Computed values

| Formula | Theory | Remark | Result |
|---|---|---|---|
| AuRe/a-ZrO2 interface | r²SCAN with HSE06 band edges | a learned potential made the glass; doubtful | hole injection barrier 3.42 eV |
| rhombohedral RbErS2(10-14) on a SiC(110) [F-43m] substrate | r²SCAN+rVV10 with HSE06 band edges | 4f levels left out | VBO (RbErS2 − SiC) -0.541 eV; CBO (RbErS2 − SiC) 0.398 eV |